First-principles data

crystal; space group; case; functional; result
PtLaAs; #194; point defect Al_Pt, 1 in 8; LDA; mean density of states in a window of roughly ±0.4 eV centred on EF 0.528 states/eV per atom
Ni6MoSc; #25; point defect Cr_Mo, 1 in 4; PBEsol; "mean density of states in a window of roughly ±0.4 eV centred on EF 0.904 states/eV per atom; electron spin polarization in an energy window around EF 4.75 %; net μ_spin per cell 1.741 Bohr magnetons; largest atomic spin magnetic moment 1.379 Bohr magnetons"
BiZnTi6; #200; point defect Pb_Bi, 1 in 4; r2SCAN+rVV10; mean density of states in a window of roughly ±0.4 eV centred on EF 1.288 states/eV per atom
Zn4NbTi; #216; point defect Ti_Zn^×, 24-atom cell; GAM; mean density of states in a window of roughly ±0.4 eV centred on EF 0.976 states/eV per atom
ordered NbTe0.25S1.75; #156; -; LDA; mean density of states in a window of roughly ±0.4 eV centred on EF 0.550 states/eV per atom
Ga2Rh2Sr; #67; -; LDA; mean density of states in a window of roughly ±0.4 eV centred on EF 0.410 states/eV per atom
TaTiNb4Ge4; P4/m; -; r2SCAN+rVV10; mean density of states in a window of roughly ±0.4 eV centred on EF 0.474 states/eV per atom
SnCu2Au2; #127; point defect Sb_Sn, 1 in 6; optB88-vdW; mean density of states in a window of roughly ±0.4 eV centred on EF 0.277 states/eV per atom